formula & space group & system & method & remark & result \\
\hline
reaction TeBr(NH$_{2}$)(g) → TeBr(g) + NH$_{2}$(g) & - & - & B2GP-PLYP-D3(BJ)//ωB97X-D3(BJ) & not checked against measurements & BDE at 0 K 2.26 eV \\
the gas-phase silylation Rh(acac)(cod) + SiH4 → Rh(SiH3)(cod) + Hacac & - & Hacac: acetylacetone (enol), acac: acetylacetonate, cod: 1,5-cyclooctadiene & transition-state theory with Eckart tunneling on PBE0-D3(BJ)//ωB97X-D3(BJ) & not checked against measurements & log10 k$_{HPL}$ at 100 °C (k in cm³/molecule/s) -25.7; log10 k$_{HPL}$ at 200 °C (k in cm³/molecule/s) -22.9; log10 k$_{HPL}$ at 300 °C (k in cm³/molecule/s) -21.0; log10 k$_{HPL}$ at 400 °C (k in cm³/molecule/s) -19.7 \\
host In-O bond close to the interface of an amorphous HfO$_{2}$ film on amorphous In$_{2}$O$_{3}$ & - & 1.1 Å into the amorphous In2O3 from interface 2, total charge 0, reaction: In-O + H2 → In-H + H-O & r2SCAN+rVV10 & one path at one site in one model; an end point may not be fully relaxed; not checked against measurements & activation barrier in the forward direction 0.27 eV; E$_{a}$,rev 0.66 eV; energy change of the reaction (products minus reactants) -0.39 eV \\
Ru (ruthenium metal) & P6$_{3}$/mmc & Os substituting for Ru at the I2 intrinsic stacking fault on (0001) & DFT-r2SCAN & not checked against measurements & E$_{seg}$ at the site nearest the fault plane, negative for binding 0.020 eV; E$_{seg}$ at the most stable site near the fault, negative for binding -0.008 eV \\
gas-phase dissociative electron attachment e⁻ + Pt(CO)2(CNMe) → Pt(CO)(CNMe)⁻ + CO & - & CNMe: methyl isocyanide & PBE0-D3(BJ)//ωB97X-D3(BJ) & not checked against measurements & thermochemical reaction threshold ΔE(0 K) 0.29 eV \\
gaseous MoBr2(CO) & - & name: dibromo(carbonyl)molybdenum & ωB97M-V//ωB97X-D3(BJ) & the singlet is spin-contaminated, so the true gap may differ much & ΔE$_{elec}$(singlet − quintet) 0.39 eV \\
polar orthorhombic (Pca21) ZrO2 with Ba on 3.12% of the cation sites and compensating vacancies on 1.56% of the O sites & - & (111) film at +1% biaxial strain, one quasi-random Zr31BaO63 cell, single domain, axis 1 the long one and 3 along the polarization as counted from fluorite & DFT-r2SCAN & not checked against measurements & C44 79 GPa; C55 68 GPa; C66 100 GPa \\
hydroxylated monoclinic ZrO$_{2}$($\bar{1}$11) with 4.5 bridging OH nm⁻² & - & (dimethylamino)trimethylsilane adsorbed, lateral cell area 1.33 nm², under 10 Pa of gas & transition-state theory on ωB97M-V//r2SCAN+rVV10 & not checked against measurements; includes a rearrangement of the surface & log10(equilibrium coverage) of the molecularly adsorbed species at 250 °C, as a fraction of sites and with reactions neglected -4.2 \\